Simulation summary

PET-OMat-S (machine-learned potential) run on Cu₈Rh₂TiTa [P4̄m2] finished: mixing energy relative to TaRhCu₄ and TiRhCu₄ in the F4̄3m structure = -1.458 meV atom⁻¹